Relaxed structures from a DFT study of MoBr4 adsorbed on Si-terminated tetragonal MoSi2(112) precovered with 5.6 I per nm²

They can include metastable forms and reference structures, such as a clean host or a free molecule. Learned potentials proposed many of the starting structures, and made any amorphous part.

A slab (Br4I7Mo25Si60, net moment 0.4 μB), relaxed in rev-vdW-DF2 with the first 48 atoms held:
96
Lattice="12.8556 0 0 -3.222 9.6417 0 0 0 27.5" pbc="T T F"
Si 3.178 3.18 6
Si 9.606 3.18 6
Si -0.039 6.394 6
Si 6.389 6.394 6
Si 3.172 9.608 6
Si 9.6 9.608 6
Si 5.609 2.397 6.673
Si 12.036 2.397 6.673
Si 2.392 5.611 6.673
Si 8.82 5.611 6.673
Si -0.825 8.825 6.673
Si 5.603 8.825 6.673
Mo 1.581 1.583 7.321
Mo 8.009 1.583 7.321
Mo 4.793 4.797 7.321
Mo 11.22 4.797 7.321
Mo 1.576 8.011 7.321
Mo 8.004 8.011 7.321
Si 3.982 0.769 7.968
Si 10.41 0.769 7.968
Si 0.765 3.983 7.968
Si 7.193 3.983 7.968
Si 3.977 7.197 7.968
Si 10.404 7.197 7.968
Si 3.196 3.199 8.641
Si 9.624 3.199 8.641
Si -0.02 6.413 8.641
Si 6.407 6.413 8.641
Si 3.191 9.627 8.641
Si 9.619 9.627 8.641
Mo 5.597 2.385 9.289
Mo 12.024 2.385 9.289
Mo 2.38 5.599 9.289
Mo 8.808 5.599 9.289
Mo -0.836 8.813 9.289
Mo 5.591 8.813 9.289
Si 1.57 1.571 9.937
Si 7.997 1.571 9.937
Si 4.781 4.785 9.937
Si 11.209 4.785 9.937
Si 1.564 7.999 9.937
Si 7.992 7.999 9.937
Si 4 0.787 10.609
Si 10.428 0.787 10.609
Si 0.784 4.001 10.609
Si 7.212 4.001 10.609
Si 3.995 7.215 10.609
Si 10.423 7.215 10.609
Mo 9.601 3.167 11.232
Mo -0.012 6.408 11.25
Mo 3.158 9.628 11.243
Mo 3.22 3.18 11.297
Mo 9.608 9.625 11.258
Mo 6.414 6.402 11.37
Si 5.47 8.901 11.821
Si 5.564 2.416 11.875
Si 12.045 2.391 11.864
Si 2.391 5.604 11.878
Si 8.815 5.578 11.926
Si -0.806 8.827 11.864
Si 8.169 1.563 12.579
Si 4.818 4.766 12.633
Si 1.587 8.015 12.581
Si 8.182 7.971 12.562
Si 1.602 1.562 12.73
Si 11.227 4.782 12.722
Mo 0.772 3.992 13.1
Mo -2.369 7.207 13.101
Mo 10.495 0.825 13.227
Mo 3.972 7.198 13.217
Mo 4.018 0.709 13.267
Mo 7.305 4.024 13.322
Si 9.762 3.198 13.794
Si 3.069 3.433 13.847
Si -0.039 6.319 13.819
Si -3.157 9.53 13.846
Si 6.237 8.195 13.877
Si 6.339 1.703 14.028
Si 5.972 5.843 14.404
Si 2.878 9.081 14.377
Si -0.387 2.203 14.505
Si 2.228 5.738 14.546
Si -0.721 8.639 14.493
Si 9.263 5.59 14.606
Br 9.651 0.429 15.764
I 3.592 1.969 15.853
I 7.233 3.046 16.098
Mo 5.656 7.578 16.156
Br 8.13 7.005 16.468
I 10.541 4.638 16.672
I 1.587 5.26 16.943
I 3.114 8.773 16.93
I -0.165 1.683 16.984
I -0.855 8.368 16.99
Br 4.926 5.391 17.136
Br 6.054 8.335 18.59

A slab (Br4I7Mo25Si60, net moment 0.9 μB), relaxed in rev-vdW-DF2 with the first 48 atoms held:
96
Lattice="12.8556 0 0 -3.222 9.6417 0 0 0 27.5" pbc="T T F"
Si 3.178 3.18 6
Si 9.606 3.18 6
Si -0.039 6.394 6
Si 6.389 6.394 6
Si 3.172 9.608 6
Si 9.6 9.608 6
Si 5.609 2.397 6.673
Si 12.036 2.397 6.673
Si 2.392 5.611 6.673
Si 8.82 5.611 6.673
Si -0.825 8.825 6.673
Si 5.603 8.825 6.673
Mo 1.581 1.583 7.321
Mo 8.009 1.583 7.321
Mo 4.793 4.797 7.321
Mo 11.22 4.797 7.321
Mo 1.576 8.011 7.321
Mo 8.004 8.011 7.321
Si 3.982 0.769 7.968
Si 10.41 0.769 7.968
Si 0.765 3.983 7.968
Si 7.193 3.983 7.968
Si 3.977 7.197 7.968
Si 10.404 7.197 7.968
Si 3.196 3.199 8.641
Si 9.624 3.199 8.641
Si -0.02 6.413 8.641
Si 6.407 6.413 8.641
Si 3.191 9.627 8.641
Si 9.619 9.627 8.641
Mo 5.597 2.385 9.289
Mo 12.024 2.385 9.289
Mo 2.38 5.599 9.289
Mo 8.808 5.599 9.289
Mo -0.836 8.813 9.289
Mo 5.591 8.813 9.289
Si 1.57 1.571 9.937
Si 7.997 1.571 9.937
Si 4.781 4.785 9.937
Si 11.209 4.785 9.937
Si 1.564 7.999 9.937
Si 7.992 7.999 9.937
Si 4 0.787 10.609
Si 10.428 0.787 10.609
Si 0.784 4.001 10.609
Si 7.212 4.001 10.609
Si 3.995 7.215 10.609
Si 10.423 7.215 10.609
Mo 9.625 3.185 11.225
Mo 3.173 3.213 11.266
Mo -0.034 6.391 11.277
Mo 6.405 6.409 11.283
Mo 3.193 9.621 11.33
Mo 9.625 9.605 11.258
Si 8.824 5.624 11.837
Si 5.622 2.362 11.878
Si 12.012 2.393 11.892
Si 2.329 5.628 11.879
Si -0.821 8.824 11.893
Si 5.594 8.81 11.881
Si 1.613 1.588 12.537
Si 4.901 4.806 12.508
Si 8.033 1.627 12.629
Si 11.211 4.712 12.725
Si 1.582 7.97 12.659
Si 8.015 7.995 12.717
Mo 10.424 0.756 13.119
Mo 7.233 3.999 13.119
Mo 4.003 0.832 13.164
Mo -2.395 7.244 13.233
Mo 4.042 7.257 13.249
Mo 0.783 3.904 13.341
Si -0.062 6.385 13.843
Si 9.665 9.535 13.79
Si 6.403 6.309 13.92
Si 9.562 2.98 13.985
Si 3.086 4.787 14.033
Si 2.986 9.509 13.96
Si 9.128 5.293 14.2
Si 5.187 3.012 14.33
Si -0.642 1.994 14.544
Si -0.206 8.649 14.532
Si 5.841 8.775 14.455
Si 2.653 2.442 14.618
I -0.079 4.867 15.94
I 3.198 6.557 15.887
Mo 7.539 5.542 16.034
I 9.793 7.197 16.145
I 7.049 0.607 16.291
Br 9.053 3.463 16.563
Br 5.583 3.918 16.611
Br 6.38 7.836 16.665
I 11.824 1.416 16.987
I 0.115 8.527 17.04
I 2.533 2.497 17.121
Br 7.732 5.695 18.626

A slab (Br4I7Mo25Si60), relaxed in rev-vdW-DF2 with the first 48 atoms held:
96
Lattice="12.8556 0 0 -3.222 9.6417 0 0 0 27.5" pbc="T T F"
Si 3.178 3.18 6
Si 9.606 3.18 6
Si -0.039 6.394 6
Si 6.389 6.394 6
Si 3.172 9.608 6
Si 9.6 9.608 6
Si 5.609 2.397 6.673
Si 12.036 2.397 6.673
Si 2.392 5.611 6.673
Si 8.82 5.611 6.673
Si -0.825 8.825 6.673
Si 5.603 8.825 6.673
Mo 1.581 1.583 7.321
Mo 8.009 1.583 7.321
Mo 4.793 4.797 7.321
Mo 11.22 4.797 7.321
Mo 1.576 8.011 7.321
Mo 8.004 8.011 7.321
Si 3.982 0.769 7.968
Si 10.41 0.769 7.968
Si 0.765 3.983 7.968
Si 7.193 3.983 7.968
Si 3.977 7.197 7.968
Si 10.404 7.197 7.968
Si 3.196 3.199 8.641
Si 9.624 3.199 8.641
Si -0.02 6.413 8.641
Si 6.407 6.413 8.641
Si 3.191 9.627 8.641
Si 9.619 9.627 8.641
Mo 5.597 2.385 9.289
Mo 12.024 2.385 9.289
Mo 2.38 5.599 9.289
Mo 8.808 5.599 9.289
Mo -0.836 8.813 9.289
Mo 5.591 8.813 9.289
Si 1.57 1.571 9.937
Si 7.997 1.571 9.937
Si 4.781 4.785 9.937
Si 11.209 4.785 9.937
Si 1.564 7.999 9.937
Si 7.992 7.999 9.937
Si 4 0.787 10.609
Si 10.428 0.787 10.609
Si 0.784 4.001 10.609
Si 7.212 4.001 10.609
Si 3.995 7.215 10.609
Si 10.423 7.215 10.609
Mo 3.199 3.19 11.247
Mo 3.177 9.622 11.22
Mo 9.618 3.181 11.263
Mo -0.017 6.4 11.291
Mo 6.41 6.396 11.298
Mo 9.593 9.633 11.27
Si 5.546 2.43 11.859
Si 12.051 2.376 11.921
Si 8.825 5.595 11.894
Si -0.849 8.833 11.898
Si 5.54 8.87 11.863
Si 2.388 5.567 12.004
Si 8.111 1.547 12.578
Si 1.637 1.616 12.558
Si 4.851 4.765 12.583
Si 8.047 8.021 12.584
Si 1.618 8.055 12.615
Si -1.58 4.796 12.75
Mo 3.988 0.798 13.133
Mo 4.026 7.213 13.117
Mo 10.39 7.246 13.136
Mo 0.811 3.917 13.163
Mo 7.281 3.998 13.238
Mo 10.453 0.802 13.28
Si 9.711 3.159 13.797
Si -0.177 6.724 13.806
Si 6.448 6.23 13.888
Si 6.186 1.645 14.003
Si 3.126 3.057 14.068
Si 5.946 8.425 14.223
Si -0.288 2.02 14.508
Si 9.327 5.426 14.509
Si 2.851 8.983 14.489
Si 9.263 9.138 14.46
Si -1.068 9.223 14.515
Si 3.596 5.412 14.728
I 0.824 5.292 15.689
I 9.15 0.608 15.938
I 6.604 3.202 15.951
Mo 0.708 0.534 16.491
I 2.716 2.35 16.796
Br 11.874 2.462 16.837
Br -0.841 8.261 16.808
Br 8.494 8.422 16.829
I 9.557 5.179 17.023
I 2.505 9.075 17.005
I 4.526 5.845 17.09
Br 0.669 0.498 19.067

A slab (Br4I7Mo25Si60, net moment 0.5 μB), relaxed in rev-vdW-DF2 with the first 48 atoms held:
96
Lattice="12.8556 0 0 -3.222 9.6417 0 0 0 27.5" pbc="T T F"
Si 3.178 3.18 6
Si 9.606 3.18 6
Si -0.039 6.394 6
Si 6.389 6.394 6
Si 3.172 9.608 6
Si 9.6 9.608 6
Si 5.609 2.397 6.673
Si 12.036 2.397 6.673
Si 2.392 5.611 6.673
Si 8.82 5.611 6.673
Si -0.825 8.825 6.673
Si 5.603 8.825 6.673
Mo 1.581 1.583 7.321
Mo 8.009 1.583 7.321
Mo 4.793 4.797 7.321
Mo 11.22 4.797 7.321
Mo 1.576 8.011 7.321
Mo 8.004 8.011 7.321
Si 3.982 0.769 7.968
Si 10.41 0.769 7.968
Si 0.765 3.983 7.968
Si 7.193 3.983 7.968
Si 3.977 7.197 7.968
Si 10.404 7.197 7.968
Si 3.196 3.199 8.641
Si 9.624 3.199 8.641
Si -0.02 6.413 8.641
Si 6.407 6.413 8.641
Si 3.191 9.627 8.641
Si 9.619 9.627 8.641
Mo 5.597 2.385 9.289
Mo 12.024 2.385 9.289
Mo 2.38 5.599 9.289
Mo 8.808 5.599 9.289
Mo -0.836 8.813 9.289
Mo 5.591 8.813 9.289
Si 1.57 1.571 9.937
Si 7.997 1.571 9.937
Si 4.781 4.785 9.937
Si 11.209 4.785 9.937
Si 1.564 7.999 9.937
Si 7.992 7.999 9.937
Si 4 0.787 10.609
Si 10.428 0.787 10.609
Si 0.784 4.001 10.609
Si 7.212 4.001 10.609
Si 3.995 7.215 10.609
Si 10.423 7.215 10.609
Mo 3.199 3.197 11.23
Mo -0.031 6.397 11.234
Mo 9.615 9.62 11.24
Mo 9.636 3.194 11.324
Mo 6.392 6.428 11.273
Mo 3.198 9.616 11.284
Si -0.787 2.393 11.878
Si 8.841 5.602 11.862
Si -0.824 8.839 11.862
Si 5.581 8.832 11.875
Si 5.592 2.37 11.988
Si 2.368 5.616 12.008
Si 4.867 4.803 12.516
Si 8.093 1.585 12.588
Si 11.197 4.785 12.739
Si 1.564 7.965 12.692
Si 8.031 8.004 12.654
Si 1.52 1.501 12.854
Mo 10.485 0.781 13.148
Mo 7.25 4.04 13.131
Mo 10.413 7.209 13.117
Mo 3.961 0.757 13.195
Mo 0.773 3.976 13.206
Mo 4.032 7.22 13.286
Si 3.154 3.153 13.698
Si 6.323 0.085 13.822
Si -0.063 6.314 13.771
Si 6.387 6.297 13.879
Si 9.612 9.509 13.894
Si 9.508 3.118 14.025
Si -0.77 2.354 14.398
Si 6.146 8.612 14.383
Si 8.789 5.804 14.47
Si -0.602 8.538 14.465
Si 6.589 2.296 14.727
Si 3.711 5.212 14.81
I 3.063 8.139 15.899
I 4.22 1.68 15.983
I 1.4 4.7 16.003
Mo 10.397 2.044 16.211
Br 6.424 9.077 16.634
I 0.092 1.032 16.736
Br 7.823 2.346 16.781
Br 11.188 4.278 16.913
I 5.1 5.201 16.946
I 8.633 6.288 16.941
I -0.621 8.157 16.997
Br 10.234 1.692 18.81

A slab (Br4I7Mo25Si60), relaxed in rev-vdW-DF2 with the first 48 atoms held:
96
Lattice="12.8556 0 0 -3.222 9.6417 0 0 0 27.5" pbc="T T F"
Si 3.178 3.18 6
Si 9.606 3.18 6
Si -0.039 6.394 6
Si 6.389 6.394 6
Si 3.172 9.608 6
Si 9.6 9.608 6
Si 5.609 2.397 6.673
Si 12.036 2.397 6.673
Si 2.392 5.611 6.673
Si 8.82 5.611 6.673
Si -0.825 8.825 6.673
Si 5.603 8.825 6.673
Mo 1.581 1.583 7.321
Mo 8.009 1.583 7.321
Mo 4.793 4.797 7.321
Mo 11.22 4.797 7.321
Mo 1.576 8.011 7.321
Mo 8.004 8.011 7.321
Si 3.982 0.769 7.968
Si 10.41 0.769 7.968
Si 0.765 3.983 7.968
Si 7.193 3.983 7.968
Si 3.977 7.197 7.968
Si 10.404 7.197 7.968
Si 3.196 3.199 8.641
Si 9.624 3.199 8.641
Si -0.02 6.413 8.641
Si 6.407 6.413 8.641
Si 3.191 9.627 8.641
Si 9.619 9.627 8.641
Mo 5.597 2.385 9.289
Mo 12.024 2.385 9.289
Mo 2.38 5.599 9.289
Mo 8.808 5.599 9.289
Mo -0.836 8.813 9.289
Mo 5.591 8.813 9.289
Si 1.57 1.571 9.937
Si 7.997 1.571 9.937
Si 4.781 4.785 9.937
Si 11.209 4.785 9.937
Si 1.564 7.999 9.937
Si 7.992 7.999 9.937
Si 4 0.787 10.609
Si 10.428 0.787 10.609
Si 0.784 4.001 10.609
Si 7.212 4.001 10.609
Si 3.995 7.215 10.609
Si 10.423 7.215 10.609
Mo 3.203 3.205 11.242
Mo 6.392 6.409 11.239
Mo 9.614 9.586 11.22
Mo 9.62 3.206 11.303
Mo -0.042 6.413 11.267
Mo 3.208 9.607 11.299
Si 8.755 5.638 11.843
Si 5.608 2.401 11.872
Si 12.043 2.388 11.879
Si 2.411 5.622 11.867
Si -0.827 8.82 11.858
Si 5.583 8.819 11.944
Si 4.812 4.835 12.64
Si 8.082 8 12.604
Si 1.576 1.563 12.698
Si 8.06 1.598 12.709
Si -1.589 4.788 12.66
Si 1.591 7.983 12.731
Mo 3.972 0.794 13.091
Mo 0.821 4 13.092
Mo 10.515 0.793 13.159
Mo 7.19 4.021 13.182
Mo -2.389 7.245 13.266
Mo 4.009 7.153 13.254
Si 6.276 0.303 13.827
Si 3.145 3.119 13.808
Si -3.161 9.619 13.789
Si 0.013 6.288 13.868
Si 9.64 3.007 14.029
Si 9.044 5.32 14.198
Si -0.489 2.337 14.434
Si 6.171 6.053 14.405
Si 6.376 8.412 14.362
Si 2.483 5.448 14.481
Si -0.367 8.634 14.489
Si 5.402 2.587 14.55
I 3.535 8.445 15.802
I 9.522 6.96 16.028
Mo 10.694 2.204 16.259
Br 8.274 2.784 16.492
Br 6.806 9.268 16.611
I 0.47 1.221 16.768
Br -1.262 4.439 16.781
I 4.906 2.105 16.977
I 2.237 5.12 16.959
I 6.005 5.78 16.953
I -0.121 8.31 17.005
Br 10.518 1.911 18.825

A slab (Br4I7Mo25Si60, net moment 1.4 μB), relaxed in rev-vdW-DF2 with the first 48 atoms held:
96
Lattice="12.8556 0 0 -3.222 9.6417 0 0 0 27.5" pbc="T T F"
Si 3.178 3.18 6
Si 9.606 3.18 6
Si -0.039 6.394 6
Si 6.389 6.394 6
Si 3.172 9.608 6
Si 9.6 9.608 6
Si 5.609 2.397 6.673
Si 12.036 2.397 6.673
Si 2.392 5.611 6.673
Si 8.82 5.611 6.673
Si -0.825 8.825 6.673
Si 5.603 8.825 6.673
Mo 1.581 1.583 7.321
Mo 8.009 1.583 7.321
Mo 4.793 4.797 7.321
Mo 11.22 4.797 7.321
Mo 1.576 8.011 7.321
Mo 8.004 8.011 7.321
Si 3.982 0.769 7.968
Si 10.41 0.769 7.968
Si 0.765 3.983 7.968
Si 7.193 3.983 7.968
Si 3.977 7.197 7.968
Si 10.404 7.197 7.968
Si 3.196 3.199 8.641
Si 9.624 3.199 8.641
Si -0.02 6.413 8.641
Si 6.407 6.413 8.641
Si 3.191 9.627 8.641
Si 9.619 9.627 8.641
Mo 5.597 2.385 9.289
Mo 12.024 2.385 9.289
Mo 2.38 5.599 9.289
Mo 8.808 5.599 9.289
Mo -0.836 8.813 9.289
Mo 5.591 8.813 9.289
Si 1.57 1.571 9.937
Si 7.997 1.571 9.937
Si 4.781 4.785 9.937
Si 11.209 4.785 9.937
Si 1.564 7.999 9.937
Si 7.992 7.999 9.937
Si 4 0.787 10.609
Si 10.428 0.787 10.609
Si 0.784 4.001 10.609
Si 7.212 4.001 10.609
Si 3.995 7.215 10.609
Si 10.423 7.215 10.609
Mo 3.198 3.177 11.244
Mo -0.028 6.408 11.246
Mo 6.411 6.414 11.249
Mo 9.619 9.621 11.242
Mo 9.631 3.191 11.251
Mo 3.169 9.626 11.263
Si -0.868 8.86 11.836
Si 5.605 2.399 11.867
Si 12.052 2.397 11.877
Si 2.366 5.624 11.888
Si 8.825 5.609 11.861
Si 5.62 8.827 11.864
Si 1.578 1.573 12.744
Si 4.811 4.788 12.741
Si 11.243 4.8 12.657
Si 1.646 7.968 12.679
Si 8.03 1.571 12.756
Si 8.006 8.001 12.754
Mo 10.442 0.787 13.129
Mo 7.233 4.006 13.115
Mo 4.032 7.225 13.129
Mo 4.037 0.835 13.246
Mo 0.813 4.006 13.161
Mo 10.422 7.204 13.151
Si 3.213 3.154 13.796
Si 9.647 3.155 13.839
Si 6.412 6.354 13.847
Si 3.232 9.543 13.85
Si 9.61 9.548 13.848
Si -0.365 8.334 14.111
Si -0.214 6.028 14.297
Si 8.907 5.551 14.444
Si -0.666 2.301 14.479
Si 5.999 2.265 14.464
Si 2.799 5.433 14.481
Si 5.76 8.781 14.479
I 3.253 0.294 16.029
Br 9.467 8.503 16.761
I 3.251 5.211 16.936
I 6.159 2.214 16.967
I 12.082 2.296 16.983
I 8.606 5.093 16.999
I -0.456 6.088 16.97
I 5.711 8.733 16.974
Mo 10.128 7.007 18.57
Br -1.23 8.61 19.644
Br 10.727 5.001 19.88
Br 8.16 7.506 19.924

A slab (Br4I7Mo25Si60, net moment 2 μB), relaxed in rev-vdW-DF2 with the first 48 atoms held:
96
Lattice="12.8556 0 0 -3.222 9.6417 0 0 0 27.5" pbc="T T F"
Si 3.178 3.18 6
Si 9.606 3.18 6
Si -0.039 6.394 6
Si 6.389 6.394 6
Si 3.172 9.608 6
Si 9.6 9.608 6
Si 5.609 2.397 6.672
Si 12.036 2.397 6.672
Si 2.392 5.611 6.672
Si 8.82 5.611 6.672
Si -0.825 8.824 6.672
Si 5.603 8.824 6.672
Mo 1.581 1.583 7.32
Mo 8.009 1.583 7.32
Mo 4.793 4.797 7.32
Mo 11.22 4.797 7.32
Mo 1.576 8.01 7.32
Mo 8.004 8.01 7.32
Si 3.982 0.769 7.968
Si 10.41 0.769 7.968
Si 0.765 3.983 7.968
Si 7.193 3.983 7.968
Si 3.977 7.197 7.968
Si 10.404 7.197 7.968
Si 3.196 3.199 8.641
Si 9.624 3.199 8.641
Si -0.02 6.413 8.641
Si 6.407 6.413 8.641
Si 3.191 9.627 8.641
Si 9.619 9.627 8.641
Mo 5.597 2.385 9.289
Mo 12.024 2.385 9.289
Mo 2.38 5.599 9.289
Mo 8.808 5.599 9.289
Mo -0.836 8.813 9.289
Mo 5.591 8.813 9.289
Si 1.57 1.571 9.937
Si 7.997 1.571 9.937
Si 4.781 4.785 9.937
Si 11.209 4.785 9.937
Si 1.564 7.999 9.937
Si 7.992 7.999 9.937
Si 4 0.787 10.609
Si 10.428 0.787 10.609
Si 0.784 4.001 10.609
Si 7.212 4.001 10.609
Si 3.995 7.215 10.609
Si 10.423 7.215 10.609
Mo 3.187 9.619 11.242
Mo 3.197 3.2 11.264
Mo 9.628 3.203 11.252
Mo -0.015 6.403 11.293
Mo 6.4 6.403 11.255
Mo 9.617 9.631 11.252
Si 5.615 2.394 11.872
Si 12.039 2.412 11.87
Si 8.826 5.609 11.861
Si -0.816 8.843 11.865
Si 5.602 8.837 11.858
Si 2.382 5.601 11.984
Si 4.857 4.77 12.591
Si 1.57 1.592 12.698
Si 8.007 1.562 12.748
Si 1.625 8.042 12.724
Si 7.977 8.004 12.731
Si 11.208 4.797 12.764
Mo 4.015 0.822 13.136
Mo 10.433 0.792 13.121
Mo 7.24 3.999 13.136
Mo 4.058 7.227 13.146
Mo 10.384 7.242 13.113
Mo 0.77 3.941 13.182
Si 9.611 3.146 13.839
Si -0.185 6.716 13.803
Si 3.217 9.534 13.85
Si 9.565 9.584 13.832
Si 3.175 3.145 13.864
Si 6.422 6.34 13.851
Si 5.915 2.212 14.483
Si -0.764 2.316 14.481
Si 8.923 5.613 14.461
Si 5.843 8.74 14.464
Si -0.948 9.102 14.489
Si 3.553 5.388 14.718
I 0.664 5.349 15.744
I 6.215 1.77 16.942
I 8.965 5.446 16.949
I 6.086 8.687 16.942
I 12.037 2.172 16.997
I -0.837 9 16.98
I 4.259 5.119 17.1
Br -0.761 5.856 19.692
Br 9.171 8.48 19.822
Br 8.476 4.719 20.693
Mo 10.07 6.494 20.786
Br -2.286 6.926 23.075

A slab (I7Mo24Si60), relaxed in rev-vdW-DF2 with the first 48 atoms held:
91
Lattice="12.8556 0 0 -3.222 9.6417 0 0 0 27.5" pbc="T T F"
Si 3.178 3.18 6
Si 9.606 3.18 6
Si -0.039 6.394 6
Si 6.389 6.394 6
Si 3.172 9.608 6
Si 9.6 9.608 6
Si 5.609 2.397 6.673
Si 12.036 2.397 6.673
Si 2.392 5.611 6.673
Si 8.82 5.611 6.673
Si -0.825 8.825 6.673
Si 5.603 8.825 6.673
Mo 1.581 1.583 7.321
Mo 8.009 1.583 7.321
Mo 4.793 4.797 7.321
Mo 11.22 4.797 7.321
Mo 1.576 8.011 7.321
Mo 8.004 8.011 7.321
Si 3.982 0.769 7.968
Si 10.41 0.769 7.968
Si 0.765 3.983 7.968
Si 7.193 3.983 7.968
Si 3.977 7.197 7.968
Si 10.404 7.197 7.968
Si 3.196 3.199 8.641
Si 9.624 3.199 8.641
Si -0.02 6.413 8.641
Si 6.407 6.413 8.641
Si 3.191 9.627 8.641
Si 9.619 9.627 8.641
Mo 5.597 2.385 9.289
Mo 12.024 2.385 9.289
Mo 2.38 5.599 9.289
Mo 8.808 5.599 9.289
Mo -0.836 8.813 9.289
Mo 5.591 8.813 9.289
Si 1.57 1.571 9.937
Si 7.997 1.571 9.937
Si 4.781 4.785 9.937
Si 11.209 4.785 9.937
Si 1.564 7.999 9.937
Si 7.992 7.999 9.937
Si 4 0.787 10.609
Si 10.428 0.787 10.609
Si 0.784 4.001 10.609
Si 7.212 4.001 10.609
Si 3.995 7.215 10.609
Si 10.423 7.215 10.609
Mo 3.167 3.207 11.26
Mo 9.632 3.199 11.281
Mo -0.041 6.39 11.287
Mo 6.393 6.396 11.254
Mo 3.205 9.615 11.322
Mo 9.623 9.6 11.261
Si 2.326 5.642 11.849
Si 8.81 5.64 11.831
Si 5.598 2.377 11.858
Si 12.048 2.389 11.879
Si -0.82 8.819 11.875
Si 5.594 8.816 11.882
Si 4.91 4.774 12.542
Si 1.634 1.59 12.629
Si 8.043 1.586 12.618
Si 11.26 4.735 12.719
Si 1.581 7.974 12.727
Si 8.027 7.974 12.703
Mo 4.033 0.822 13.15
Mo 10.474 0.771 13.119
Mo 7.228 4.01 13.136
Mo 10.427 7.223 13.245
Mo 4.041 7.256 13.234
Mo 0.806 3.934 13.334
Si -3.171 9.543 13.801
Si 9.625 2.969 13.895
Si 6.464 6.313 13.854
Si -0.055 6.457 13.86
Si 3.078 4.964 14.025
Si 3.035 9.494 13.98
Si 9.157 5.211 14.236
Si 5.537 2.598 14.324
Si 6.038 8.646 14.346
Si -0.541 2.044 14.51
Si -0.387 8.746 14.523
Si 2.944 2.664 14.568
I 0.161 4.98 15.961
I 3.697 6.56 16.054
I 9.532 6.788 16.164
I 7.122 0.822 16.334
I 11.938 1.619 16.983
I -0.194 8.621 17.027
I 3.12 2.776 17.107
